Computed values

We ran r²SCAN on Mn3CdN (space group Pm-3m) (remark: not the ground state) and found that its density of electronic states g(E) within roughly 0.2 eV on either side of the Fermi level is 0.364 states/eV per atom, its spin polarisation in the vicinity of the Fermi level is -54.48 % and its largest on-site spin moment is 3.361 μ_B. We ran r²SCAN on GaAl4N3As2 (space group R3m) and found that its density of electronic states g(E) within roughly 0.2 eV on either side of the Fermi level is 0.133 states/eV per atom. We ran vdW-DF-cx on LaAu₂Zn₂ (space group I4/mmm, tetragonal) (+1% uniaxial strain along [001]) and found that its density of electronic states g(E) within roughly 0.2 eV on either side of the Fermi level is 0.554 states/eV per atom. We ran optB88-vdW on VFe₂ZnN (space group P4/mmm, tetragonal) (remark: not the ground state) and found that its density of electronic states g(E) within roughly 0.2 eV on either side of the Fermi level is 1.132 states/eV per atom, its spin polarisation in the vicinity of the Fermi level is 14.47 % and its largest on-site spin moment is 1.093 μ_B.